DFT results

When WGe<sub>2</sub> on a SiGe(001) substrate is calculated with DFT (r2SCAN), the interfacial energy γ is 1.23 J/m2.